First-principles data

CF$_3$C(O)CHC(CF)O adsorbed on the Al/Cu-terminated (101) surface of θ-CuAl$_2$ by rev-vdW-DF2 (remark: this method missed its lab check) => ΔE$_f$ [H$_2$O(g)/CH$_4$(g)/HF(g)/H$_2$(g) reference] 7.18 eV
CCCHC(C)O adsorbed on Al/Cu-terminated η2-CuAl(001) (axes b < c < a) by rev-vdW-DF2 (remark: this method missed its lab check; the surface itself rearranges) => E$_f$ [CH$_4$(g)/H$_2$O(g)/H$_2$(g) reference] 7.23 eV
near-interfacial C_i defect in the Al$_2$O$_3$-on-4H-SiC(0001) structure, 1.7 Å into the amorphous Al2O3 from interface 2, the C face, (000-1), of 4H-SiC against Al2O3, bonded to 1 Al + 2 O at charge 0, bonded to 2 Al + 1 O at charge -4, Fermi level at the VBM of 4H-SiC, against graphite by HISS (remark: one site in one model; includes a wider rearrangement of the stack; involves a charge that breaks a bond of the interface's own; the defect moves or rebonds away from this site; not converged with the cell's size; not checked against measurements) => defect formation energy in charge state -2 5.31 eV, defect formation energy in charge state -3 9.03 eV, defect formation energy in charge state -4 11.28 eV
Ir(cod)Cp adsorbed on Ir(111) precovered with 1.2 (Cp) per nm², 1.61 nm² cell, cod: 1,5-cyclooctadiene by rev-vdW-DF2 (remark: this method missed its lab check on clean surfaces) => formation energy (against Ir(cod)Cp(g)) -1.05 eV
Ni(PF$_3$)$_2$ on Al-terminated NiAl(100) by RPBE//rev-vdW-DF2 (remark: the same calculation in rev-vdW-DF2 missed its lab check) => ΔE$_{form}$ (ref. Ni(s), HF(g), PH$_3$(g), H$_2$(g)) -4.30 eV
SiHI2 adsorbed on Ru/Si-terminated CsCl-type RuSi(110) precovered with 2.1 tmm per nm², 0.97 nm² cell, tmm: trimethylenemethane by optB88-vdW//rev-vdW-DF2 (remark: the same calculation in rev-vdW-DF2 missed its lab check on clean surfaces) => E$_f$ [HI(g)/SiH$_4$(g)/H$_2$(g) reference] -3.45 eV, weakening of adsorption relative to the clean surface (positive if weaker) 0.00 eV
interstitial hydrogen near the interfaces of a ZrO$_2$/SiO$_2$ bilayer dielectric on Si(001), 2.1 Å into the amorphous SiO2 from interface 2, the first interface of SiO2 with ZrO2, bonded to 1 O at charge +1, bonded to 1 Zr at charge -1, Fermi level at the VBM of Si, against H2 molecules by DFT-HSE06 (remark: one site in one model; not checked against measurements) => defect formation energy in charge state +1 0.07 eV, defect formation energy in charge state -1 0.77 eV
a-In-Ga-Zn-O (In:Ga:Zn = 2:1:2) containing an Cl_i defect, mean over sites, E$_F$ = E$_c$, versus ½Cl$_2$ by HSE06 (relaxed in HSE06) (remark: a learned potential made the glass; not checked against measurements) => formation energy in charge state -1 -0.75 eV